{"formula": "vitreous Si₄O₅N₂", "case": "reaction Si-N + HCl → Si-Cl + H-N of one molecule with one Si-N bond, mean of representative bonds, n = 3", "xc": "rev-vdW-DF2 on r2SCAN+rVV10 geometries", "remark": "barely checked against measurements; a learned potential made the glass; probably about 0.2 eV too low, to judge by coupled cluster on molecules; many such bonds gave no path; at some sites the attacked bond doesn't fully break; at some sites a higher saddle may lie on the way", "transition-state energy (relative to the free gas and the empty glass) [eV]": 1.32, "activation barrier (from the molecule's lowest state beside the bond) [eV]": 1.25}